delafossite AgInO2 (R-3m), -3% biaxial strain in the (11-20) plane
functional: r²SCAN
remark: doubtful
reciprocal of the direction-averaged inverse hole effective mass: 0.826 m_e